Simulation summary

compound, space group, method, calculated band gap [eV]
Pb3Sn3Se5S, Cm, hybrid DFT (HSE06), 1.08